Simulation summary

A B_C center in 4H-SiC (4H polytype, charge -1, C3v symmetry) was studied in PBEsol at r²SCAN's lattice, where its mean distance from B to 4 Si neighbours (for the defect's B) equals 1.909 Å.

The reaction Ru(dmpd)* + H2 → RuH(dmpd)* + H* (with that H on an atom that held the fragment) on amorphous SiO2 with 4.1 OH per nm², carrying the product of O-H* + Ru(dmpd)2 → O-Ru(dmpd)* + Hdmpd (1.45 nm² cell, gas at 10 Pa) was studied in transition-state theory on r²SCAN+rVV10 (remark: not checked against measurements; one patch of a glass that a learned potential made; the precursor's own reaction is doubtful; the slab has a lower form), where its log10 of the prefactor of the reaction from the adsorbed state in s⁻¹ (250 °C) equals 12.9 and its log10 of the rate constant of the reaction from the adsorbed state in s⁻¹ (250 °C) equals 6.4.

SiCl₂ on fluorinated monoclinic HfO₂(-111) with 18.3 F/nm² (coverage 0.76 per nm², intact) was studied in rev-vdW-DF2//r²SCAN+rVV10 (remark: not checked against measurements; the surface is metastable, as it has a lower form), where its adsorption energy (negative if bound) equals -0.38 eV.

the electron-impact fragmentation of RhO(OH)₂ gas into the cation Rh(OH)₂⁺ and the atomic anion O⁻ was studied in ωB97M-V//ωB97X-D3(BJ) (remark: not checked against measurements; unsure, as CCSD(T) disagrees; a ground state's spin is unsure), where its thermochemical threshold energy at 0 K equals 11.18 eV.

The reaction [C2H5O]* + MoCl5 → Cl* + [C2H5O]MoCl4 at a full inhibitor layer of ethanol (bound by EtOH + OH* → C2H5O* + H2O; 5.6 per nm²), less one molecule per cell, on Cu2O(100) with 5.6 bridging OH per nm² (a model of copper's native oxide) (1.43 nm² cell, gas at 10 Pa) was studied in transition-state theory on optB88-vdW//r²SCAN+rVV10 (remark: not checked against measurements; from a constrained structure, not a true saddle; in the adsorbed product the ligand only bridges to the surface; other bonds change too; with estimated vibrations), where its log10 of the reverse rate constant in s⁻¹ (400 °C) equals 7.0.

Ga on Si's site next to Zn on Si's site in diamond cubic Si in Fd-3m (charge 0, spin 1/2, about Cs symmetry, nucleus: Si with 4 Si at 2.35 to 2.36 Å, 3.8 Å from the atom with the most spin, mean of 2 alike) was studied in r²SCAN on HSE06 geometries (remark: probably depends on the cell's size; the isotropic part lacks core polarization), where its isotropic ²⁹Si hyperfine coupling a equals -8.50 MHz and its axial ²⁹Si hyperfine coupling b (A∥ = a + 2b) equals -3.45 MHz.

single Sb atom on freestanding pristine monolayer SnS₂ in the 1T phase was studied in HSE06+rVV10 on r²SCAN+rVV10 geometries (remark: the same calculation in r2SCAN+rVV10 missed its lab check; may not be converged), where its binding energy (at its deepest site, against the free atom, positive if bound) equals 0.94 eV and its energy relative to the free atom (at the transition state for passing through) equals 2.32 eV.

Within B3LYP-D4/C-PCM, the transition state in the aqueous cleavage of the Ge-Si bond of Ge(SiH3)3-SiH3 (a cluster model of SiGe) by HF (3 further explicit waters, etchant at 1 mol/L, direct path with no adduct; at this point: Ge-F forms, Ge-Si breaks and 4 H transfers) is found to have a Ge-Si distance (bond to the leaving group) of 3.325 Å, a magnitude of the imaginary frequency of 188 cm-1, a Ge-F distance (forming bond) of 1.900 Å and an angle between the forming bond and the bond to the leaving group of 172 degrees.

A Moᵢ center in TaSi₂ (tantalum silicide) in P6₂22, no. 180 was studied in r²SCAN (remark: not checked against measurements), where its solution energy (against bulk Mo) equals 5.14 eV.

gaseous V(NMe2)4 (from the crystal with space group P-1, 4 formula units per primitive cell) was studied in rev-vdW-DF2, where its dipole moment equals 1.37 D, its lowest harmonic wavenumber equals 36 cm-1 and its mean V-N bond length equals 1.876 Å.

N on O's site in InGaZnO4 in P2/m (Ga and Zn ordered in rows, charge +4, C1 symmetry, local vibrational mode: the highest of 3 found about its light atoms) was studied in r²SCAN (remark: its lab check passed, but had no case like this; further local modes may be missing), where its harmonic wavenumber equals 1103 cm-1, its harmonic wavenumber (¹⁵N in place of ¹⁴N at the defect's N) equals 1080 cm-1 and its harmonic wavenumber (¹⁸O in place of ¹⁶O at an O 1.35 Å from the defect's N) equals 1086 cm-1.

EtOH adsorbed on bare NiSi(010), in the setting Pnma, whose b is the shortest axis (coverage 0.89 per nm², intact) was studied in vdW-DF2 (remark: the thin slab distorts; the surface is metastable, as it has a lower form), where its shortest bond from adsorbate O to surface Si equals 1.96 Å.

intermetallic SrAg₅ in P6/mmm, no. 191 was studied in r²SCAN (remark: not checked against measurements), where its share of the Fermi surface area (open sheets) equals 56 %, its share of the Fermi surface area (closed electron pockets) equals 33 % and its share of the Fermi surface area (closed hole pockets) equals 11 %.

hexafluorobutadiene adsorbed on bare Cu(111) (coverage 1.14 per nm², intact) was studied in r²SCAN+rVV10 (remark: this method missed its lab check), where its adsorption energy (negative if bound) equals -0.68 eV.

An O atom (bonded to 4 Zn; 3.21 Å from the defect) at an O vacancy holding one H (charge +1; as H on metal; the missing O was bonded to 1 In, 1 Ga and 2 Zn; nearest metals Ga at 1.9 Å, Zn at 2.0 Å, In at 2.5 Å, Zn at 2.6 Å and Zn at 3.3 Å) in amorphous In-Ga-Zn oxide (In:Ga:Zn = 1:1:4) was studied in r²SCAN (remark: not checked against measurements; a learned potential made the glass; without the cell's charged background, about 0.2 eV higher per unit of positive charge; with the core hole its sign may differ), where its initial-state O 1s binding-energy shift (relative to its element's mean in the defect-free film) equals -0.12 eV and its initial-state O 1s binding-energy shift (relative to the same atom without the defect) equals 0.13 eV.

Within r²SCAN, an O atom (bonded to 2 In and 1 Ga; 2.60 Å from the defect) at interstitial H (charge -1; as H on metal; nearest metals In at 1.9 Å, In at 1.9 Å, Ga at 2.7 Å, Ga at 2.8 Å and Ga at 3.3 Å) in amorphous In-Ga-O with In:Ga = 1:2 (remark: not checked against measurements; a learned potential made the glass; usually not the lowest form at this charge; without the cell's charged background, about 0.2 eV higher per unit of positive charge; with the core hole its sign may differ) is found to have an initial-state O 1s binding-energy shift (relative to its element's mean in the defect-free film) of -0.47 eV and an initial-state O 1s binding-energy shift (relative to the same atom without the defect) of -0.11 eV.